First-principles data

formula  system  theory  remark  XPS chemical shift of Ti 2p3/2 from the substrate component [eV]
pristine anatase TiO₂(101)  surface Ti atom (bonded to 5 O, and to Br of the adsorbate; 0.8 Å below the adsorbate-free surface's top heavy atom) beside intact adsorbed HBr, coverage 0.86 per nm²  PBEsol ΔSCF on r2SCAN+rVV10 geometries  its lab check passed, but had no case like this; at best metastable, as a reacted form is lower; less sure for a transition metal in a compound  -0.07
clean TiN(100)  surface Ti atom (bonded to 5 N, and to 2 C of the adsorbate; 0.3 Å above the adsorbate-free surface's top heavy atom) beside intact adsorbed RuCpEt(CO)2, coverage 0.86 per nm²  PBEsol ΔSCF on r2SCAN+rVV10 geometries  its lab check passed, but had no case like this  0.13